Calculated properties

| Formula | Case | Method | Remark | Result |
|---|---|---|---|---|
| a-Al2O3 surface covered with fluorine at 7.2 atoms/nm² | reaction MoCl5 → MoCl4* + Cl*, slab cell with a surface area of 1.11 nm² | rev-vdW-DF2//r2SCAN+rVV10 | r2SCAN+rVV10 missed its lab check on barriers; includes a rearrangement of the surface; one patch of a glass that a learned potential made; the adsorbed molecule has a nearly broken bond; the saddle may be that of another motion; the slab has a lower form | ΔE‡ (from the adsorbed state) 1.35 eV |
| methylated amorphous SiO2 (a model of SiOCH), with 2.8 Si-CH3 and 1.4 OH per nm², carrying the product of O-H* + MoCp2H2 → O-MoH2(C5H5)* + CpH | reaction MoH2(C5H5)* + H2 → MoH3(C5H5)* + H* (with that H on an atom that held the fragment), slab cell with a surface area of 1.45 nm² | HSE06-D3(BJ)//r2SCAN+rVV10 | not checked against measurements; one patch of a glass that a learned potential made; the slab may have a lower form | ΔE‡ (from the adsorbed state) 1.40 eV; ETS − E(separated reactants) 1.13 eV; E(adsorbed products) − E(separated reactants) 1.02 eV |
| TiN (100), bare | reaction [C4H6O2]H* + RuO4 → [C4H6O2]ORuO2(OH)* at a full inhibitor layer of butanoic acid (bound by nPrCOOH → C4H7O2* + ½ H2; 5.6 per nm²), slab cell with a surface area of 1.78 nm² | rev-vdW-DF2//r2SCAN+rVV10 | not checked against measurements; an unconfirmed saddle; its electronic state is in doubt; the adsorbed precursor is ionized, so this holds only at about one per cell | ΔE‡ (from the adsorbed state) 1.48 eV |
| a-HfO2 surface covered with fluorine at 6.7 atoms/nm² | reaction F* + HfCp(NMe2)3 → NMe2* + Hf(C5H5)F(NMe2)2 (HfCp(NMe2)3 = (cyclopentadienyl)tris(dimethylamido)hafnium), slab cell with a surface area of 1.19 nm² | r2SCAN+rVV10 | this method missed its lab check on barriers; one patch of a glass that a learned potential made; the saddle may be that of another motion; the slab has a lower form | ΔE‡ (from the adsorbed state) 1.13 eV; ETS − E(separated reactants) -1.25 eV |
| amorphous Ta2O5 with 4.7 OH per nm², carrying the product of Mo(cht)(CO)3 → Mo(cht)(CO)2* + CO | reaction Mo(cht)(CO)2* + H2 → MoH(CO)2(cht·H)* (with further changes of bonds), 1.27 nm² cell | ωB97M-V//r2SCAN+rVV10 | not checked against measurements; a higher saddle may lie on the way; one patch of a glass that a learned potential made; other bonds change too; the slab has a lower form | ΔE‡ (from the adsorbed state) 1.68 eV; ETS − E(separated reactants) 1.52 eV |
| Si(100)-2×1 fully covered by H–Si–Si–OH dimers with the same orientation along the row | reaction O-H* + Ru(dmbd)(CO)3 → O-Ru(CO)3(dmbd·H)* (Ru(dmbd)(CO)3 = tricarbonyl(2,3-dimethylbutadiene)ruthenium), slab cell with a surface area of 1.18 nm² | r2SCAN+rVV10 | this method missed its lab check on barriers; the saddle may be that of another motion | ΔE‡ (from the adsorbed state) 1.38 eV; ETS − E(separated reactants) 0.67 eV |
| amorphous Si3N4 with 4.3 NH2 and 4.3 NH per nm², carrying the product of N-H* + Ru(dmpd)2 → N-Ru(dmpd)* + Hdmpd | reaction Ru(dmpd)* + H2 → RuH(dmpd)* + H* (with that H on an atom that held the fragment), slab cell with a surface area of 1.16 nm² | rev-vdW-DF2//r2SCAN+rVV10 | not checked against measurements; its edge-sharing tetrahedra may be unusually reactive; one patch of a glass that a learned potential made; the precursor's own reaction is doubtful; the slab has a lower form | ΔE‡ (from the adsorbed state) 0.53 eV; ETS − E(separated reactants) 0.43 eV; E(adsorbed products) − E(separated reactants) -0.23 eV |
| NiAl (110), bare | reaction Hf(OtBu)4 → C16H35HfO4* + H* (by C-H scission; Hf(OtBu)4 = tetrakis(tert-butoxo)hafnium), slab cell with a surface area of 0.92 nm² | RPBE//r2SCAN+rVV10 | r2SCAN+rVV10 missed its lab check on barriers; crowded by its periodic images | ΔE‡ (from the adsorbed state) 1.10 eV; ETS − E(separated reactants) 3.63 eV |
| Si0.5Ge0.5(100)-2×1 surface with one hydrogen atom bonded to each end of every dimer | reaction Si-H* + MoF6 → Si-MoF5* + HF, slab cell with a surface area of 1.22 nm² | HSE06-D3(BJ)//r2SCAN+rVV10 | r2SCAN+rVV10 missed its lab check on barriers; a higher saddle may lie on the way; a structure isn't fully relaxed; an electron probably moves on adsorption; its electronic state is in doubt; one random arrangement of the alloy | ΔE‡ (from the adsorbed state) 0.70 eV |
| clean W(110) surface | reaction [C8H18O3P]H* + MoCl5 → [C8H18O3P]MoCl4* + HCl at a full inhibitor layer of octylphosphonic acid (bound by OctPO3H2 → PC8H18O3* + ½ H2; 5.4 per nm²), slab cell with a surface area of 1.48 nm² | r2SCAN+rVV10 | not checked against measurements; from a constrained structure, not a true saddle; the adsorbed precursor is ionized, so this holds only at about one per cell | ΔE‡ (from the adsorbed state) 3.22 eV |
| clean Cu(111) surface | reaction Ru(tmm)(CO)3 → C7H5O3Ru* + H* (by C-H scission; Ru(tmm)(CO)3 = tricarbonyl(trimethylenemethane)ruthenium), slab cell with a surface area of 0.88 nm² | r2SCAN+rVV10 | this method missed its lab check on barriers; a lower, reacted state exists | ΔE‡ (from the adsorbed state) 0.69 eV |
| clean Ru(0001) surface | reaction RuO4 → RuO4* (between the inhibitors) at a full inhibitor layer of butanoic acid (bound by nPrCOOH → C4H7O2* + ½ H2; 6.3 per nm²), slab cell with a surface area of 1.57 nm² | rev-vdW-DF2//r2SCAN+rVV10 | not checked against measurements; the adsorbed precursor is ionized, so this holds only at about one per cell; the inhibitors move aside, over an unknown barrier; the top may be a constrained point on the way into the layer | ΔE‡ (from the adsorbed state) 2.63 eV |